DFT results

Task: estimate the PBE result for CoNiSi4 (space group P4/mmm).
Answer: a-axis length 3.812 Å, cell length c 5.365 Å, ρ 4.898 g/cm3, mean nearest-neighbor separation 2.322 Å, minimum first-shell distance around Si 2.318 Å and longest Si bond length in the first coordination shell 2.727 Å

Task: estimate the PBE result for MnFeNi6 (space group P4/mmm).
Answer: magnetic moment 1.20 μ_B/atom

Q: What does r²SCAN+rVV10 give for ordered CdSe0.5Te0.5 (space group P3m1)?
A: The computed energy gap is 0.66 eV.

Q: What does PET-OMat-S (machine-learned potential) give for Zr4Al3C6 (space group P6_3/mmc) (+2% [11-20] uniaxial strain)?
A: The energy relative to the unstrained structure is 5.254 meV per atom and the tension-positive uniaxial stress is 6.712 GPa.